Simulation summary

| Crystal | Symmetry | Case | Functional | Remark | Highest-frequency Γ mode without LO–TO splitting [1/cm] |
|---|---|---|---|---|---|
| InSc2N3 | C2/m, monoclinic | - | PET-OMAD-S (machine-learned potential) | without LO-TO splitting | 605 |
| InPt2Ti2Sb | I-42d, tetragonal | - | PBEsol | without LO-TO splitting | 262 |
| ZnAu2Ni | Pmmm, orthorhombic | - | MACE-MPA-0 (machine-learned potential) | without LO-TO splitting | 173 |
| MgHgSe2 | Pmc21, orthorhombic | +3.6% (001) biaxial strain | PET-OMAD-S+D3(BJ) (machine-learned potential) | without LO-TO splitting | 274 |